crystal & space group & theory & result \\
\hline
copper cobalt fluoride (Cu6CoF12) & P-1, No. 2 & HSE06 hybrid DFT & magnitude of the largest Co magnetic moment within atomic spheres 2.63 Bohr magnetons; magnitude of the largest Cu magnetic moment within atomic spheres 0.63 Bohr magnetons \\
potassium sodium zinc fluoride (K4NaZn3F12) & Im-3m, No. 229 & HSE06 hybrid DFT & magnitude of the largest Zn magnetic moment within atomic spheres 0.11 Bohr magnetons \\
Tl2IrI2Br4 & C2/m, No. 12 & HSE06 hybrid DFT & magnitude of the largest I magnetic moment within atomic spheres 0.23 Bohr magnetons \\
rubidium silver mercury fluoride (Rb3AgHg2F9) & P-3m1, No. 164 & HSE06 hybrid DFT & magnitude of the largest Ag magnetic moment within atomic spheres 0.52 Bohr magnetons \\
cesium potassium copper chloride (CsKCuCl4) & P21/m, No. 11 & HSE06 hybrid DFT & magnitude of the largest Cu magnetic moment within atomic spheres 0.67 Bohr magnetons \\
NiCl6F2 & C2/m & HSE06 hybrid DFT & magnitude of the largest Ni magnetic moment within atomic spheres 1.58 Bohr magnetons; magnitude of the largest Cl magnetic moment within atomic spheres 0.21 Bohr magnetons \\
francium ruthenium sulfide (FrRuS2) & Immm, No. 71 & HSE06 hybrid DFT & magnitude of the largest Ru magnetic moment within atomic spheres 1.25 Bohr magnetons \\
MgFe2Mo2O8Cl2 & C2/m, No. 12 & HSE06 hybrid DFT & magnitude of the largest Fe magnetic moment within atomic spheres 3.40 Bohr magnetons \\
yttrium chromium tungsten oxide (YCrW2O8) & P2/c, No. 13 & HSE06 hybrid DFT & magnitude of the largest Cr magnetic moment within atomic spheres 2.59 Bohr magnetons; magnitude of the largest W magnetic moment within atomic spheres 0.39 Bohr magnetons \\
MnICl & P21/m, No. 11 & HSE06 hybrid DFT & magnitude of the largest Mn magnetic moment within atomic spheres 4.49 Bohr magnetons \\
RbFe2Cl6 & C2 & HSE06 hybrid DFT & magnitude of the largest Fe magnetic moment within atomic spheres 3.91 Bohr magnetons; magnitude of the largest Cl magnetic moment within atomic spheres 0.17 Bohr magnetons \\
Tl5Ce2F12 & C2/m & HSE06 hybrid DFT & magnitude of the largest Ce magnetic moment within atomic spheres 0.48 Bohr magnetons \\
potassium cerium bromide (KCe2Br7) & Cmmm, No. 65 & HSE06 hybrid DFT & magnitude of the largest Ce magnetic moment within atomic spheres 0.99 Bohr magnetons \\
sodium silver nickel fluoride (Na2AgNiF6) & P21/c, No. 14 & HSE06 hybrid DFT & magnitude of the largest Ni magnetic moment within atomic spheres 1.71 Bohr magnetons; magnitude of the largest Ag magnetic moment within atomic spheres 0.60 Bohr magnetons \\
Li2Fe(CO3)(PO4) & P-1, No. 2 & HSE06 hybrid DFT & magnitude of the largest Fe magnetic moment within atomic spheres 4.04 Bohr magnetons \\
sodium thallium vanadium fluoride (NaTl2V3F12) & R-3m, No. 166 & HSE06 hybrid DFT & magnitude of the largest V magnetic moment within atomic spheres 1.52 Bohr magnetons \\